compound & symmetry & system & functional & result \\
\hline
B$_{4}$GaN$_{5}$ & R3m, rhombohedral & - & GFN1-xTB (tight binding) & hole effective mass (harmonic mean over directions) 2.777 mₑ; shear modulus (VRH average) 216.7 GPa; VRH-averaged elastic modulus E 520.9 GPa; second-order elastic constant C$_{11}$ 616.6 GPa; second-order elastic constant C$_{12}$ 134.9 GPa \\
MgGaAlO4 & Imma & - & LDA & hole effective mass (harmonic mean over directions) 1.614 mₑ \\
scandium indium nitride Sc$_{5}$InN$_{6}$ & P2/m, monoclinic & - & GGA-PBE & hole effective mass (harmonic mean over directions) 0.434 mₑ \\
MgV$_{2}$O$_{6}$ (magnesium metavanadate) & C2/m, monoclinic & external pressure of 4 GPa & mBJ & hole effective mass (harmonic mean over directions) 2.198 mₑ \\